Computed values

[r2SCAN] baddeleyite (ZrO₂), Sr at the Zr position (Sr_Zr), total magnetic moment 1 μB for q = -1 and 0 μB for q = -2 (remark: one charge is never the lowest (negative U); such values missed their lab check): effective phonon energy (charge -1, along the -1/-2 configuration coordinate) = 31 meV, relaxation energy (charge -2, from the geometry of charge -1) = 1.41 eV, Huang Rhys factor (charge -2, from the geometry of charge -1) = 36, effective phonon energy (charge -2, along the -1/-2 configuration coordinate) = 35 meV, emission width at 0 K (electron capture at charge -1) = 0.63 eV